Calculated properties

FeNi5 (space group Cmmm) by r2SCAN → bulk elastic modulus 213 GPa
Y5Ir2Si (space group I4/mcm) by r2SCAN → bulk elastic modulus 74 GPa
SrMgH4 (space group Cmc21) by r²SCAN+rVV10 → bulk elastic modulus 42 GPa
Ni5Al6O14 (space group P-1) by r2SCAN → bulk elastic modulus 211 GPa
SrHg3Ti4O12 (space group R-3) by r2SCAN → bulk elastic modulus 158 GPa
FeNiAl2 (space group Pmmm) by r2SCAN → bulk elastic modulus 143 GPa
ScMoC2 (space group R-3m) by PBEsol → bulk elastic modulus 263 GPa
Cs2Te3 (space group Cmc21) by r²SCAN+rVV10 → bulk elastic modulus 14 GPa